r²SCAN gives Ca2Cu3O5 (Immm) a volume of 11 Å³ per atom.
HSE06 gives holes in Er2O2Se (P-3m1) a S (300 K, doping 1e+18 cm⁻³) of 572 uV/K, a S (300 K, doping 1e+19 cm⁻³) of 375 uV/K, a S (300 K, doping 1e+20 cm⁻³) of 186 uV/K and a S (300 K, doping 1e+21 cm⁻³) of 44 uV/K.
HSE06+SOC predicts that holes in PtSiSb (Pbca) has a peak τ-scaled power factor σS²/τ at room temperature under the constraint abs(S) ≥ 100 μV K⁻¹ of 21 ×10¹⁰ W/(m K² s).
r²SCAN predicts that In₂BP₃O₁₂ (P6₃/m) (remark: without LO-TO splitting) has a highest-frequency Γ mode without LO–TO splitting of 1390 cm-1.
r2SCAN+SOC gives GeP2S6 (R3) (remark: The undoped crystal's own electrons and holes change the coefficient by 10 μV/K or more up to 10¹⁸ per cm³ at 900 K, and the second set's often at heavier doping and lower temperature too. Those values hang on the gap, and on giving electrons and holes the same relaxation time. r2SCAN usually makes a gap too narrow. HSE06 gives these bands a gap of 1.79 eV) an undoped conductivity σ along lattice vector a divided by scattering time τ at 600 K of 0.00016 ×10¹⁸ per Ω m s, an undoped conductivity σ along lattice vector a divided by scattering time τ at 900 K of 0.013 ×10¹⁸ per Ω m s, an intrinsic electrical conductivity in the c direction divided by the relaxation time at 600 K of 6.7e-05 ×10¹⁸ per Ω m s and an intrinsic electrical conductivity in the c direction divided by the relaxation time at 900 K of 0.0047 ×10¹⁸ per Ω m s.
HSE06 predicts that orthorhombic barium lead oxide has an electronic dielectric constant of 5.89, a real part of the refractive index of 2.43, a birefringence of 0.018, a normal-incidence reflectance below the band gap of 0.173 and an electronic dipole polarizability of 11.7 Å³ per formula unit.
PBEsol+SOC gives MoPt2-type WPt₂ a relative increase in electrical resistivity with temperature at room temperature of 0.36 % per K, an electrical resistivity at 77 K of 2.7 micro-ohm cm, a 300 K resistivity of a 8 nm line along the most conductive of the three axes of 13 micro-ohm cm, a current-weighted average electron MFP ⟨ℓ⟩ at room temperature of 6.2 nm, a transport relaxation time τ_tr (Drude model, 300 K) of 9.4 fs and a Wiedemann–Franz electronic thermal conductivity at room temperature of 45 W/(m K).
r²SCAN predicts that Zr₄NiP (P4/mcc) has a ρ (I ∥ a) at room temperature of 100 micro-ohm cm and an electrical resistivity along the c axis at room temperature of 70 micro-ohm cm.
r2SCAN+rVV10 predicts that SbP₂O₆F (C2/c) (remark: has imaginary modes) has a most negative vibrational frequency of the lattice of -190 cm-1, a maximum phonon wavenumber of 1343 cm-1 and a highest longitudinal-optic mode frequency at the Brillouin zone centre of 1340 cm-1.
HSE06 gives ordered inverse spinel magnesium gallium oxide (P4₁22) an electronic dielectric constant of 3.43, a real part of the refractive index of 1.85, a birefringence of 0.001, a normal-incidence reflectance below the band gap of 0.089 and an electronic dipole polarizability of 7.55 Å³ per formula unit. As measured, MgGa2O4 (spinel, Fd-3m) has a refractive index of 2 (single crystal, at 300 nm, ellipsometry).
r2SCAN+SOC gives electrons in defect chalcopyrite HgAl₂Te₄ a maximum S²σ/τ at room temperature of 7.8 ×10¹⁰ W/(m K² s), a maximum S²σ/τ at 600 K of 22 ×10¹⁰ W/(m K² s) and a maximum S²σ/τ at 900 K of 37 ×10¹⁰ W/(m K² s).
r²SCAN gives Zr₆Ir₇Ga₁₆ (Fm3̄m) an elastic bulk modulus of 167 GPa.
r²SCAN predicts that DyBi₂O₄I (P4/mmm) (for T = 300 K) has a lattice thermal conductivity κ_L in the a direction of 7.8 W/(m K), a lattice thermal conductivity κ_l in the b direction of 7.8 W/(m K) and a κ_lat (c axis) of 1.3 W/(m K).
r²SCAN predicts that trilithium niobate (Li₃NbO₄) (Pmn2₁) has a dominant Raman mode frequency of 817 cm-1, a Raman peak area percent (strongest line) of 47, a Raman scattering efficiency of the most intense mode of 130 ×10⁻⁹ per cm per sr, a Raman scattering efficiency integrated over the whole spectrum of 270 ×10⁻⁹ per cm per sr and a Tr(ε_∞)/3 of 3.07.
r²SCAN gives ZnGaAlO₄ (Imma) (for T = 300 K) a lattice thermal conductivity κ_L in the a direction of 24 W/(m K), a lattice thermal conductivity κ_l in the b direction of 24 W/(m K) and a κ_lat (c axis) of 23 W/(m K).
HSE06 predicts that AlBS3 (Cmc21) has an electronic dielectric constant of 5.40, a real part of the refractive index of 2.32, a birefringence of 0.311, a normal-incidence reflectance below the band gap of 0.159 and an electronic dipole polarizability of 11.8 Å³ per formula unit.